With r2SCAN ΔSCF on r2SCAN+rVV10 geometries, we obtain for a C atom (in C6H18HfN3; bonded to 3 H and N; C-N 1.44 Å) of the adsorbed product of the step Hf(NMe2)4 → Hf(NMe2)3* + NMe2* on clean Ru(0001) (adsorbed at a surface density of 0.99 × 10¹⁴ per cm²) (remark: not checked against measurements; the product may have lower forms; the hole is probably overscreened in this small cell; a charge-transfer final state, so the main line may lie higher) a core-level C 1s binding-energy shift (relative to C bonded to 3 H and N in gaseous Hf(NMe2)4, a mean over 8 such atoms, after adding the adsorbate-free surface's work function) of -0.14 eV and a final-state (screening) part of the C 1s shift (relative to C bonded to 3 H and N in gaseous Hf(NMe2)4, a mean over 8 such atoms, after adding the adsorbate-free surface's work function) of -1.67 eV.